First-principles data

| compound | space group | case | method | remark | work function Φ [eV] |
|---|---|---|---|---|---|
| (100) ZrRh$_{2}$ surface | No. 62 | 11.1 Å film | HSE06 | - | 3.77 |
| (110) CaLa$_{2}$Zn surface | No. 99 | 7.7 Å film | r²SCAN+SOC | - | 2.82 |
| (010) Zr$_{3}$Ru$_{2}$Si$_{4}$ surface | No. 12 | 8.0 Å film | r2SCAN | - | 4.31 |
| (001) Co$_{4}$InO$_{8}$ surface | No. 216 | 8.1 Å film | PBEsol | - | 5.40 |
| (100) Fe$_{3}$Pt surface | No. 139 | 3.7 Å film | HISS | doubtful: the run may have ended in a false, metastable or unconverged electronic or spin state | 4.53 |
| FeRhCoGa | F-43m | (110) surface, 6.2 Å film | PBEsol | - | 4.84 |
| TaNb$_{2}$Co$_{9}$ | - | (0001) film, about 12 Å thick (on the ordered crystal's own axes), with Ir for the outermost Co | r2SCAN | - | 5.21 |
| (0001) FeCo$_{4}$ surface | No. 164 | 20.2 Å film | HSE06 | doubtful | 4.62 |
| Ni$_{2}$AuGa | - | (100) film, about 9 Å thick (on the ordered crystal's own axes), with Pd for the outermost Ni | HSE06 | doubtful | 4.28 |
| Au$_{5}$Cu$_{4}$ | - | (001) film, about 7 Å thick, with Ag for the outermost Au | SOGGA | - | 4.26 |
| (11$\bar{2}$0) Nb$_{4}$AlGeC$_{2}$ surface | No. 187 | 6.3 Å film | r²SCAN+D3(BJ)-ATM | - | 3.76 |
| (11$\bar{2}$0) HfZr$_{2}$TiN$_{4}$ surface | No. 156 | 4.6 Å film | PBEsol | - | 3.65 |
| (100) BaPtIn$_{3}$ surface | No. 129 | 9.6 Å film | PBEsol | - | 3.65 |
| (101) IrIn$_{2}$ surface | No. 140 | 6.4 Å film | r²SCAN+rVV10 | - | 4.59 |
| (11$\bar{2}$0) YNi$_{4}$Ga$_{2}$Al surface | No. 166 | 4.0 Å film | r2SCAN | - | 4.32 |
| PtPd$_{8}$Sn$_{2}$ | - | (001) film, about 12 Å thick (on the ordered crystal's own axes), with Cu for the outermost Pd | AM05 | - | 4.12 |
| Hf3ZrCo2 | Pmc21 | (110) surface, 3.8 Å film | PBEsol | - | 3.32 |
| NaMn3O6 | C2/m | (010) surface, 12.6 Å film | PBEsol | - | 4.58 |
| (010) Mn$_{2}$Ag$_{2}$AlS$_{6}$ surface | No. 12 | 5.1 Å film | r2SCAN | - | 5.48 |
| (11$\bar{2}$0) Zr$_{2}$PbC MAX phase surface | - | 8.4 Å film | vdW-DF | - | 3.11 |
| (100) Hf$_{4}$NiGe surface | No. 97 | 12.9 Å film | optB86b-vdW | - | 3.36 |
| (11$\bar{2}$0) HfCuZn surface | No. 187 | 6.4 Å film | PBEsol | - | 4.50 |
| Co$_{3}$Ni$_{2}$Al$_{5}$ | - | (101) film, about 11 Å thick ({510} on the underlying cubic axes), with Cu for the outermost Al | r2SCAN | doubtful | 4.32 |
| Sc2IrPt | P4/mmm | (110) surface, 9.1 Å film | HISS | - | 4.10 |
| Ti2VMo2 | - | (0001) film, about 14 Å thick (on the ordered crystal's own axes), with Sc for the outermost Ti | PBEsol | - | 2.92 |
| Ge5Si4C | R3m | (11-20) surface, 5.7 Å film | mBEEF | - | 4.82 |
| (110) ordered Ta$_{0.6}$Nb$_{0.4}$W surface | No. 10 | 7.1 Å film | r²SCAN+SOC | - | 4.01 |
| Mg3Y3Ir2Au | P-62m | (10-10) surface, 6.4 Å film | PBEsol | - | 3.26 |
| VSiTe | No. 129 | sheet, 1 layer | rVV10 | - | 4.62 |
| (10$\bar{1}$0) AuCu$_{5}$ surface | No. 189 | 15.6 Å film | PBEsol | - | 4.53 |
| FePt3Ga | C2/c | (001) surface, 4.4 Å film | r2SCAN | - | 5.02 |
| Rh | - | (001) film, about 9 Å thick, with Ru for the outermost Rh | LDA | - | 5.45 |